First-principles data

a-SiO2 on (-201)-oriented β-Ga2O3, O atom (bonded to 1 Si at 1.66 Å and 3 Ga at 2.05 to 2.21 Å; 1.3 Å into the β-Ga2O3 from the interface) in a stack by HSE06 ΔSCF (remark: atoms' shifts narrowly missed their lab check; one small model of the interface) → O 1s CLS vs. the average BE in the β-Ga2O3 interior 1.16 eV
InGaZnO4 (amorphous), O atom (neighbours Ga at 1.92 Å (which has 4 O), Ga at 1.94 Å (4 O), Zn at 1.99 Å (5 O), In at 2.28 Å (6 O); 2.47 Å from the defect) at an O vacancy (charge +2; the missing O was bonded to 2 In and 1 Ga; nearest metals Ga at 2.4 Å, In at 2.5 Å, In at 2.5 Å, Ga at 3.0 Å and Zn at 3.1 Å) by r²SCAN ΔSCF (remark: not checked against measurements; a learned potential made the glass; without the cell's charged background, about 0.2 eV higher per unit of positive charge) → ΔEB(O 1s) with respect to the pristine-film O average 0.95 eV